Computed values

When substitutional Cu on the Si site (Cu_Si) in sinoite (disilicon dinitride oxide) (spin-polarized, total moment 3 μB at charge state 0 and 2 μB at charge state -1) is calculated with HSE (remark: such energies were too low in their lab check), the vertical optical emission energy, conduction band to defect, charge 0 before capture is 4.67 eV, the vertical optical ionization energy, electron to the conduction band, initial charge state -1 is 6.08 eV, the photon energy of vertical emission on hole capture at charge -1, if radiative is 0.51 eV and the vertical hole photoionization energy of the defect in charge state 0 is 1.93 eV.
When substitutional N on the O site (N_O) in cubic yttria (spin-polarized, total moment 1 μB at charge state 0 and 0 μB at charge state -1) is calculated with DD-r²SCAN (remark: the host also self-traps holes; such values missed their lab check), the photon energy of vertical emission on hole capture at charge -1, if radiative is 2.17 eV and the vertical hole photoionization energy of the defect in charge state 0 is 4.43 eV.
When substitutional Ir on the Ti site (Ir_Ti) in rutile titania (space group P4_2/mnm, No. 136) (spin-polarized, total moment 3 μB at charge state +2 and 2 μB at charge state +1) is calculated with HISS (remark: depends on the cell's size; such values missed their lab check), the vertical optical emission energy, conduction band to defect, charge +2 before capture is 1.96 eV and the vertical optical ionization energy, electron to the conduction band, initial charge state +1 is 3.81 eV.
When Al on the As site (Al_As) in cubic aluminum arsenide (spin-polarized, total moment 3 μB at charge state +1 and 2 μB at charge state 0) is calculated with HSE (remark: such energies were too low in their lab check), the vertical optical emission energy, conduction band to defect, charge +1 before capture is 1.03 eV, the vertical optical ionization energy, electron to the conduction band, initial charge state 0 is 1.62 eV, the photon energy of vertical emission on hole capture at charge 0, if radiative is 0.46 eV and the vertical hole photoionization energy of the defect in charge state +1 is 1.06 eV.
When substitutional Be on the Ga site neighboring an As-site vacancy (Be_Ga–V_As) in ZB gallium(III) arsenide (spin-polarized, total moment 0 μB at charge state +2 and 1 μB at charge state +1) is calculated with r²SCAN (remark: one charge is never the lowest (negative U); such energies were too low in their lab check), the vertical optical emission energy, conduction band to defect, charge +2 before capture is 0.37 eV and the vertical hole photoionization energy of the defect in charge state +2 is 0.58 eV.
We ran HISS on Ag on Zr's site in monoclinic ZrO2 (space group P21/c) (net spin 1 μB at charge +2 and 0 μB at charge +1, in a metastable form at charge +1) (remark: the same atoms are lower as another defect; such values missed their lab check) and found that its vertical optical emission energy, conduction band to defect, charge +2 before capture is 3.96 eV.
When substitutional C on the O site neighboring an interstitial H atom (C_O–H_i) in alpha-aluminum oxide (space group R-3c, No. 167) (total magnetic moment 1 μB for q = +2 and 0 μB for q = +1, metastable configuration at q = +2) is calculated with HSE (remark: one charge is never the lowest (negative U); such energies were too low in their lab check), the vertical optical emission energy, conduction band to defect, charge +2 before capture is 4.21 eV, the vertical optical ionization energy, electron to the conduction band, initial charge state +1 is 7.90 eV, the photon energy of vertical emission on hole capture at charge +1, if radiative is 0.22 eV and the vertical hole photoionization energy of the defect in charge state +2 is 3.90 eV.
We ran HSE on substitutional Si on the Sn site (Si_Sn) in rutile stannic oxide (space group P4_2/mnm, No. 136) (spin-polarized, total moment 1 μB at charge state +1 and 0 μB at charge state 0) (remark: such energies were too low in their lab check) and found that its vertical optical emission energy, conduction band to defect, charge +1 before capture is 1.05 eV and its vertical hole photoionization energy of the defect in charge state +1 is 1.81 eV.
When a P substitutional neighboring a lattice vacancy (P_Ge–V_Ge) in germanium-I (spin-polarized, total moment 0 μB at charge state -1 and 1 μB at charge state -2) is calculated with HISS (remark: the spin is unsure; such values missed their lab check), the vertical optical emission energy, conduction band to defect, charge -1 before capture is 0.38 eV, the vertical optical ionization energy, electron to the conduction band, initial charge state -2 is 0.60 eV, the photon energy of vertical emission on hole capture at charge -2, if radiative is 0.46 eV and the vertical hole photoionization energy of the defect in charge state -1 is 0.69 eV.
When substitutional N on the O site neighboring a Zn-site vacancy (N_O–V_Zn) in monoclinic InGaZnO4 (IGZO) (space group P2/m, No. 10) (cation-ordered cell, site O (3 In + 1 Zn, mean distance 2.12 Å), after capturing an electron site O (2 Ga + 2 Zn, mean distance 1.99 Å), total moment 0 μB for q = +3 and 1 μB for q = +2) is calculated with DD-r²SCAN (remark: it has rearranged away from the named sites; the same atoms are lower as another defect; an unsure charge correction; such values missed their lab check), the vertical optical emission energy, conduction band to defect, charge +3 before capture is 0.20 eV, the vertical optical ionization energy, electron to the conduction band, initial charge state +2 is 3.49 eV, the photon energy of vertical emission on hole capture at charge +2, if radiative is 0.60 eV and the vertical hole photoionization energy of the defect in charge state +3 is 3.88 eV.
We ran HSE on substitutional F on the O site neighboring a Zn-site vacancy (F_O–V_Zn) in B4 zinc(II) oxide (spin-polarized, total moment 2 μB at charge state +1 and 1 μB at charge state 0) (remark: such energies were too low in their lab check) and found that its vertical optical emission energy, conduction band to defect, charge +1 before capture is 1.43 eV and its vertical hole photoionization energy of the defect in charge state +1 is 1.11 eV.
When substitutional Re on the In site (Re_In) in bixbyite indium(III) oxide (In site in a shell of 6 O, mean radius 2.19 Å, charge states +3 and +2 with net moments of 1 μB and 2 μB respectively) is calculated with r²SCAN (remark: the host also self-traps holes; such energies were too low in their lab check), the photon energy of vertical emission on hole capture at charge +2, if radiative is 0.11 eV.
When substitutional C on the O site neighboring an interstitial Li atom (C_O–Li_i) in alpha-quartz silicon dioxide (total magnetic moment 1 μB for q = +2 and 2 μB for q = +1, metastable configuration at q = +2) is calculated with r²SCAN (remark: one charge is never the lowest (negative U); it has rearranged away from the named sites; the pair isn't bound at some charges; such energies were too low in their lab check), the vertical optical emission energy, conduction band to defect, charge +2 before capture is 5.63 eV and the vertical hole photoionization energy of the defect in charge state +2 is 0.98 eV.
We ran HISS on substitutional F on the N site neighboring substitutional Mn on the Ga site (F_N–Mn_Ga) in wurtzite gallium(III) nitride (space group P6_3mc, No. 186) (spin-polarized, total moment 4 μB at charge state +2 and 5 μB at charge state +1) (remark: such values missed their lab check) and found that its vertical optical emission energy, conduction band to defect, charge +2 before capture is 2.40 eV, its vertical optical ionization energy, electron to the conduction band, initial charge state +1 is 4.02 eV and its vertical hole photoionization energy of the defect in charge state +2 is 1.66 eV.
When substitutional Zn on the Ga site (Zn_Ga) in beta-gallium(III) oxide (Ga site surrounded by 4 O atoms averaging 1.84 Å away, m_tot(q = +1) = 2 μB, m_tot(q = 0) = 1 μB, q = 0 not in its ground-state configuration) is calculated with r²SCAN (remark: one charge would lose its carrier to a band; such energies were too low in their lab check), the vertical optical emission energy, conduction band to defect, charge +1 before capture is 2.29 eV.
We ran r²SCAN on substitutional Ti on the Zn site (Ti_Zn) in zinc-blende ZnS (space group F-43m, No. 216) (spin-polarized, total moment 1 μB at charge state +1 and 2 μB at charge state 0) (remark: such energies were too low in their lab check) and found that its vertical optical emission energy, conduction band to defect, charge +1 before capture is 0.87 eV, its vertical optical ionization energy, electron to the conduction band, initial charge state 0 is 1.53 eV, its photon energy of vertical emission on hole capture at charge 0, if radiative is 1.18 eV and its vertical hole photoionization energy of the defect in charge state +1 is 1.84 eV.
When substitutional Be on the Si site neighboring substitutional Mg on the Si site (Be_Si–Mg_Si) in 4H-silicon carbide (h-site Si next to h-site Si, N↑ − N↓ equivalent to 2 μB with defect charge 0 and 1 μB with defect charge -1, not the ground-state form but a metastable one at charge -1) is calculated with HSE (remark: the spin is unsure; such energies were too low in their lab check), the vertical optical emission energy, conduction band to defect, charge 0 before capture is 2.12 eV, the vertical optical ionization energy, electron to the conduction band, initial charge state -1 is 2.74 eV, the photon energy of vertical emission on hole capture at charge -1, if radiative is 0.40 eV and the vertical hole photoionization energy of the defect in charge state 0 is 1.03 eV.
We ran HSE on substitutional Sn on the Hf site neighboring an interstitial H atom (Sn_Hf–H_i) in monoclinic hafnia (space group P2_1/c, No. 14) (total magnetic moment 0 μB for q = -1 and 1 μB for q = -2, metastable configuration at q = -2) (remark: one charge is never the lowest (negative U); the pair isn't bound at some charges; the host also self-traps holes; such energies were too low in their lab check) and found that its photon energy of vertical emission on hole capture at charge -2, if radiative is 3.87 eV.
We ran r²SCAN on substitutional Si on the Al site neighboring a N-site vacancy (Si_Al–V_N) in wurtzite aluminum nitride (space group P6_3mc, No. 186) (spin-polarized, total moment 1 μB at charge state +1 and 0 μB at charge state 0) (remark: such energies were too low in their lab check) and found that its vertical optical emission energy, conduction band to defect, charge +1 before capture is 0.93 eV, its vertical optical ionization energy, electron to the conduction band, initial charge state 0 is 2.49 eV, its photon energy of vertical emission on hole capture at charge 0, if radiative is 2.41 eV and its vertical hole photoionization energy of the defect in charge state +1 is 3.98 eV.
When substitutional Al on the Hf site (Al_Hf) in ordered Hf0.5Zr0.5O2 (space group Pc, No. 7) (spin-polarized, total moment 2 μB at charge state +1 and 1 μB at charge state 0) is calculated with HSE (remark: the same atoms are lower as another defect; such energies were too low in their lab check), the vertical optical emission energy, conduction band to defect, charge +1 before capture is 3.56 eV.
We ran HSE on substitutional C on the Si site neighboring substitutional Hf on the Si site (C_Si–Hf_Si) in β-silicon nitride (spin-polarized, total moment 0 μB at charge state 0 and 1 μB at charge state -1) (remark: such energies were too low in their lab check) and found that its vertical optical emission energy, conduction band to defect, charge 0 before capture is 1.49 eV, its vertical optical ionization energy, electron to the conduction band, initial charge state -1 is 3.32 eV, its photon energy of vertical emission on hole capture at charge -1, if radiative is 2.45 eV and its vertical hole photoionization energy of the defect in charge state 0 is 4.28 eV.
We ran DD-r²SCAN on a Be substitutional neighboring a lattice vacancy (Be_C–V_C) in cubic diamond (carbon) (spin-polarized, total moment 2 μB at charge state -2 and 1 μB at charge state -3) (remark: an unsure charge correction; such values missed their lab check) and found that its vertical optical emission energy, conduction band to defect, charge -2 before capture is 0.32 eV, its vertical optical ionization energy, electron to the conduction band, initial charge state -3 is 0.66 eV, its photon energy of vertical emission on hole capture at charge -3, if radiative is 4.93 eV and its vertical hole photoionization energy of the defect in charge state -2 is 5.26 eV.
We ran DD-r²SCAN on substitutional Rh on the Ga site (Rh_Ga) in zinc-blende gallium(III) phosphide (space group F-43m, No. 216) (spin-polarized, total moment 0 μB at charge state +2 and 1 μB at charge state +1) (remark: such values missed their lab check) and found that its vertical optical emission energy, conduction band to defect, charge +2 before capture is 2.04 eV and its vertical hole photoionization energy of the defect in charge state +2 is 0.31 eV.
When substitutional Cr on the Ga site (Cr_Ga) in CuAu-I ordered In0.5Ga0.5As (space group P-4m2, No. 115) (spin-polarized, total moment 3 μB at charge state 0 and 4 μB at charge state -1) is calculated with HSE (remark: such energies were too low in their lab check), the vertical optical emission energy, conduction band to defect, charge 0 before capture is 0.09 eV, the vertical optical ionization energy, electron to the conduction band, initial charge state -1 is 0.39 eV, the photon energy of vertical emission on hole capture at charge -1, if radiative is 0.24 eV and the vertical hole photoionization energy of the defect in charge state 0 is 0.54 eV.
When a Ga substitutional neighboring an In substitutional (Ga_Si–In_Si) in diamond cubic silicon (space group Fd-3m, No. 227) (spin-polarized, total moment 0 μB at charge state 0 and 1 μB at charge state -1) is calculated with HISS (remark: such values missed their lab check), the vertical optical emission energy, conduction band to defect, charge 0 before capture is 0.32 eV, the vertical optical ionization energy, electron to the conduction band, initial charge state -1 is 0.86 eV, the photon energy of vertical emission on hole capture at charge -1, if radiative is 0.56 eV and the vertical hole photoionization energy of the defect in charge state 0 is 1.10 eV.
We ran HISS on a N-site vacancy (V_N) in zinc-blende boron nitride (spin-polarized, total moment 0 μB at charge state +1 and 1 μB at charge state 0) (remark: such values missed their lab check) and found that its vertical optical emission energy, conduction band to defect, charge +1 before capture is 0.69 eV, its vertical optical ionization energy, electron to the conduction band, initial charge state 0 is 2.57 eV, its photon energy of vertical emission on hole capture at charge 0, if radiative is 4.08 eV and its vertical hole photoionization energy of the defect in charge state +1 is 5.97 eV.